Computed values

Formula & Method & Remark & Result \\
\hline
grain boundary diffusion of H along the Σ5 (210)[001] symmetric tilt grain boundary in fcc Rh & PBEsol & the same calculation in r2SCAN missed its lab check & activation energy including any defect formation (along [001]) 0.40 eV; activation energy including any defect formation (along [1-20]) 0.50 eV; activation energy in the easiest direction minus the bulk's -0.09 eV; activation energy in the easiest direction minus the bulk's, plus the segregation energy -0.56 eV \\
O diffusion along the (10$\bar{1}$2)[1$\bar{2}$10] symmetric tilt grain boundary in hcp Ru & RPBE & the same calculation in r2SCAN missed its lab check & activation energy including any defect formation (along [1-210]) 0.77 eV; activation energy including any defect formation (along [10-1-1]) 2.20 eV; activation energy in the easiest direction minus the bulk's -0.21 eV; activation energy in the easiest direction minus the bulk's, plus the segregation energy -1.40 eV \\
Ge diffusion along the Σ5 (310)[001] symmetric tilt grain boundary in fcc Au & r2SCAN & this method missed its lab check; may depend on the cell's width & activation energy including any defect formation (along [001]) 0.57 eV; activation energy in the easiest direction minus the bulk's -0.09 eV; activation energy in the easiest direction minus the bulk's, plus the segregation energy -0.73 eV \\
S diffusion along the Σ9 (221)[1-10] symmetric tilt grain boundary in fcc Cu & RPBE & the same calculation in r2SCAN missed its lab check & activation energy including any defect formation (along [1-10]) 0.55 eV; activation energy including any defect formation (along [11-4]) 0.85 eV; activation energy in the easiest direction minus the bulk's -0.73 eV; activation energy in the easiest direction minus the bulk's, plus the segregation energy -1.34 eV \\
N diffusion along the Σ5 (310)[001] symmetric tilt grain boundary in bcc Mo & PBEsol & the same calculation in r2SCAN missed its lab check & activation energy including any defect formation (along [001]) 1.18 eV; activation energy including any defect formation (along [1-30]) 1.23 eV; activation energy in the easiest direction minus the bulk's 0.39 eV; activation energy in the easiest direction minus the bulk's, plus the segregation energy -1.51 eV \\
diffusion of oxygen along the Σ3 (112)[1$\bar{1}$0] symmetrical tilt grain boundary in face-centered cubic aluminum & r2SCAN & this method missed its lab check & activation energy including any defect formation (along [1-10]) 0.54 eV; activation energy including any defect formation (along [11-1]) 1.12 eV; activation energy in the easiest direction minus the bulk's -0.69 eV; activation energy in the easiest direction minus the bulk's, plus the segregation energy -0.92 eV \\